First-principles data

amorphous HfO2 with 6.7 F per nm², F atom (bonded to B, and to Hf of the surface; one of 2 alike) of intact adsorbed BF3, coverage 0.84 per nm²
functional: HSE06 ΔSCF on r²SCAN+rVV10 geometries
remark: its lab check passed, but had no case like this; one small patch, and a learned potential made the glass; the surface is metastable, as it has a lower form
F 1s BE (vs. E_vac of the adsorbate-free surface, one-point calibration to experiment): 691.89 eV

clean β-Si3N4(0001) slab, F atom (in F2S; bonded to S; F-S 1.57 Å) of reacted SF6 (split into F2S (on N) and 4 × F (on Si)), θ = 0.67 nm⁻²
functional: HSE06 ΔSCF on r²SCAN+rVV10 geometries
remark: its lab check passed, but had no case like this; the surface is metastable, as it has a lower form; other products may be lower
F 1s BE (vs. E_vac of the adsorbate-free surface, one-point calibration to experiment): 692.82 eV

hydroxylated hexagonal La2O3(0001) (10.0 OH/nm²), F atom (bonded to 3 La of the surface) of reacted F2 (split into 2 × F (on La)), θ = 0.83 nm⁻²
functional: HSE06 ΔSCF on r²SCAN+rVV10 geometries
remark: its lab check passed, but had no case like this; one of several forms of this termination; the surface is metastable, as it has a lower form; other products may be lower; a little less sure, as it converged slowly
F 1s BE (vs. E_vac of the adsorbate-free surface, one-point calibration to experiment): 687.39 eV

bare Mo(110) surface, F atom (bonded to Ta) of intact adsorbed TaF5, θ = 0.89 nm⁻²
functional: RPBE ΔSCF on r²SCAN+rVV10 geometries
remark: its lab check passed, but had no case like this; partly dissociated, with a bond stretched by over 18%
F 1s BE (vs. EF, one-point calibration to experiment): 684.63 eV